Simulation summary

cubic TiFe2Pb in Fm-3m | DFT-LDA | near-Fermi-level density of states (DOS, window half-width ≈ 0.2 eV): 0.380 states/eV per atom | Fermi velocity averaged over the Fermi surface: 1.678 10⁵ m/s | modulus of rigidity (Hill average): 93.86 GPa | Hill-averaged Young's modulus: 244.6 GPa | C11: 327.5 GPa | C12: 146.5 GPa